Calculations on a Zn atom (bonded to 4 O at 1.93 to 2.08 Å) in amorphous mixed oxide of indium, gallium and zinc in the atomic proportions 1:1:2 (quenched structure 3, no defects) with HSE06 on r2SCAN geometries (remark: such values missed their lab check; a learned potential made the glass) yield a quadrupole coupling C_Q of ⁶⁷Zn of -18.8 MHz. Calculations on a Zn atom (bonded to 5 O; to 4 O without the defect; 3.22 Å from the defect) at an O vacancy holding one H (charge +1; as H on metal; the missing O was bonded to 2 In and 2 Zn; nearest metals In at 1.9 Å, Zn at 1.9 Å, In at 2.4 Å, Zn at 2.4 Å and Zn at 3.7 Å) in amorphous mixed oxide of indium, gallium and zinc in the atomic proportions 2:1:3 with HSE06 on r2SCAN geometries (remark: such values missed their lab check; a learned potential made the glass) yield a quadrupole coupling C_Q of ⁶⁷Zn of -18.4 MHz. Calculations on a Zn atom (bonded to 4 O; 2.40 Å from the defect) at an O vacancy (charge 0; the missing O was bonded to 1 In and 3 Zn; nearest metals In at 1.5 Å, Zn at 1.7 Å, Zn at 2.4 Å, Zn at 2.4 Å and In at 3.4 Å) in amorphous In-Zn-O with In:Zn = 1:1 with LAK on r2SCAN geometries (remark: such values missed their lab check; a learned potential made the glass) yield a quadrupole coupling C_Q of ⁶⁷Zn of -16.0 MHz. Calculations on a Zn atom (bonded to 4 O at 1.90 to 2.05 Å) (the higher in coupling of 2 such) in amorphous mixed oxide of indium, gallium and zinc in the atomic proportions 3:1:2 (quenched structure 4, no defects) with r2SCAN with semicore states (remark: such values missed their lab check; a learned potential made the glass) yield a quadrupole coupling C_Q of ⁶⁷Zn of 24.8 MHz. Calculations on a Zn atom (with a share of the trapped electrons; neighbours O at 1.97, 1.97 and 2.17 Å; nearest metal Zn at 2.53 Å; 2.25 Å from the defect) at an O vacancy (charge 0; the missing O was bonded to 4 Zn; nearest metals Zn at 1.5 Å, Zn at 1.6 Å, Zn at 2.3 Å, Zn at 2.4 Å and Zn at 3.6 Å) in amorphous Ga-Zn-O with Ga:Zn = 1:5 with HSE06 on r2SCAN geometries (remark: such values missed their lab check; a learned potential made the glass) yield a quadrupole coupling C_Q of ⁶⁷Zn of 17.6 MHz and a field-gradient asymmetry η of 0.78. Calculations on a Zn atom (bonded to 4 O at 1.87 to 2.07 Å) in reduced-density amorphous InGaZnO4 (ρ = 4.75 g cm⁻³) (quenched structure 6, no defects) with HSE06 on r2SCAN geometries (remark: such values missed their lab check; a learned potential made the glass; the sign means little, as η is near 1) yield a quadrupole coupling C_Q of ⁶⁷Zn of 24.5 MHz. Calculations on a Zn atom (bonded to 4 O; 3.38 Å from the defect) at an O vacancy holding one H (charge +1; as H on metal; the missing O was bonded to 1 In and 2 Ga; nearest metals Ga at 1.7 Å, Ga at 1.9 Å, In at 2.2 Å, Ga at 3.4 Å and In at 3.4 Å) in amorphous mixed oxide of indium, gallium and zinc in the atomic proportions 1:4:1 with r²SCAN (remark: such values missed their lab check; a learned potential made the glass) yield a quadrupole coupling C_Q of ⁶⁷Zn of 24.3 MHz and a field-gradient asymmetry η of 0.82. With r²SCAN, we obtain for a Zn atom (bonded to 4 O; 3.83 Å from the defect) at an O vacancy holding one H (charge -1; as H on metal; the missing O was bonded to 1 In and 3 Zn; nearest metals Zn at 1.5 Å, Zn at 1.8 Å, In at 2.0 Å, Zn at 2.5 Å and Zn at 3.1 Å) in amorphous In-Zn-O with In:Zn = 1:3 (remark: such values missed their lab check; a learned potential made the glass; it may ionize in a larger cell; metals trap two of the electrons, and in HSE06 such forms are almost never as stable as charge +1) a quadrupole coupling C_Q of ⁶⁷Zn of 14.9 MHz and a field-gradient asymmetry η of 0.38. Calculations on a Zn atom (with a share of the trapped electrons; neighbours O at 1.91, 2.00 and 2.04 Å; nearest metal In at 2.65 Å; 2.9 Å from the defect) at interstitial H (charge -1; as a hydroxyl; nearest metals Zn at 2.5 Å, In at 2.6 Å, In at 2.6 Å, Ga at 2.7 Å and Zn at 2.9 Å) in amorphous mixed oxide of indium, gallium and zinc in the atomic proportions 5:1:6 with r²SCAN (remark: such values missed their lab check; a learned potential made the glass; it may ionize in a larger cell; metals trap two of the electrons, and in HSE06 such forms are almost never as stable as charge +1) yield a quadrupole coupling C_Q of ⁶⁷Zn of -16.6 MHz and a field-gradient asymmetry η of 0.27. Calculations on a Zn atom (neighbours O at 1.93, 1.96, 2.02 and 2.12 Å; nearest metal Zn at 3.10 Å; 2.3 Å from the defect) at an O vacancy (charge +2; the missing O was bonded to 2 In and 2 Zn; nearest metals In at 2.0 Å, Zn at 2.3 Å, Zn at 2.3 Å, In at 3.0 Å and Zn at 3.4 Å) in amorphous mixed oxide of indium, gallium and zinc in the atomic proportions 3:1:1 with LAK on r2SCAN geometries (remark: such values missed their lab check; a learned potential made the glass; includes a lasting rearrangement of the glass) yield a quadrupole coupling C_Q of ⁶⁷Zn of -22.3 MHz and a field-gradient asymmetry η of 0.62. With HSE06 on r2SCAN geometries, we obtain for a Zn atom (bonded to 4 O at 1.98 to 2.08 Å) in amorphous In-Ga-Zn oxide (In:Ga:Zn = 1:3:6) (defect-free, quenched sample 3) (remark: such values missed their lab check; a learned potential made the glass) a quadrupole coupling C_Q of ⁶⁷Zn of -19.0 MHz. Calculations on a Zn atom (bonded to 5 O; 2.28 Å from the defect) at an O vacancy holding one H (charge -1; as H on metal; the missing O was bonded to 2 In, 1 Ga and 1 Zn; nearest metals In at 2.0 Å, In at 2.2 Å, Ga at 2.2 Å, Zn at 2.3 Å and Ga at 3.5 Å) in amorphous mixed oxide of indium, gallium and zinc in the atomic proportions 1:3:2 with LAK on r2SCAN geometries (remark: such values missed their lab check; a learned potential made the glass; metals trap two of the electrons, and in HSE06 such forms are almost never as stable as charge +1; the sign means little, as η is near 1) yield a quadrupole coupling C_Q of ⁶⁷Zn of -8.5 MHz. Calculations on a Zn atom (bonded to 4 O; 2.53 Å from the defect) at interstitial H (charge -1; as a hydroxyl; nearest metals Zn at 2.4 Å, Zn at 2.5 Å, Zn at 2.6 Å, Zn at 2.8 Å and Ga at 2.8 Å) in amorphous Ga-Zn-O with Ga:Zn = 2:1 with r²SCAN (remark: such values missed their lab check; a learned potential made the glass; metals trap two of the electrons, and in HSE06 such forms are almost never as stable as charge +1; includes a lasting rearrangement of the glass) yield a quadrupole coupling C_Q of ⁶⁷Zn of 29.0 MHz and a field-gradient asymmetry η of 0.43. Calculations on a Zn atom (neighbours O at 1.80, 1.88 and 1.98 Å; nearest metal Zn at 2.71 Å; 2.51 Å from the defect) at an O vacancy (charge +2; the missing O was bonded to 2 Ga and 2 Zn; nearest metals Ga at 1.8 Å, Ga at 2.4 Å, Zn at 2.5 Å, Zn at 2.8 Å and Zn at 2.8 Å) in amorphous Ga-Zn oxide (Ga:Zn = 1:1) with r²SCAN (remark: such values missed their lab check; a learned potential made the glass; includes a lasting rearrangement of the glass) yield a quadrupole coupling C_Q of ⁶⁷Zn of 55.6 MHz and a field-gradient asymmetry η of 0.48. With LAK on r2SCAN geometries, we obtain for a Zn atom (bonded to 4 O; 3.72 Å from the defect) at an O vacancy (charge 0; the missing O was bonded to 2 Ga and 1 Zn; nearest metals Ga at 1.6 Å, Ga at 1.6 Å, Zn at 2.9 Å, Zn at 3.4 Å and Zn at 3.4 Å) in amorphous Ga-Zn-O with Ga:Zn = 1:2 (remark: such values missed their lab check; a learned potential made the glass; includes a lasting rearrangement of the glass) a quadrupole coupling C_Q of ⁶⁷Zn of 18.6 MHz. With r²SCAN, we obtain for a Zn atom (bonded to 3 O and 1 H; to 4 O without the defect; 1.96 Å from the defect) at an O vacancy holding two H (charge 0; as two H on metals; the missing O was bonded to 1 Ga and 2 Zn; nearest metals Zn at 1.8 Å, Zn at 1.9 Å, Ga at 2.4 Å, Zn at 3.3 Å and Ga at 3.3 Å) in amorphous mixed oxide of indium, gallium and zinc in the atomic proportions 1:1:4 (remark: such values missed their lab check; a learned potential made the glass) a quadrupole coupling C_Q of ⁶⁷Zn of 40.5 MHz and a field-gradient asymmetry η of 0.69.